VO₂ in P4₂/m, No. 84
functional: r2SCAN+U
energy of formation: -2.46 eV per atom
experimental value: VO2 (P21/c): formation enthalpy = -172 kcal/mol (298 K)

SiTeS₄ in P1̄, No. 2
functional: r2SCAN+rVV10
energy of formation: -0.28 eV per atom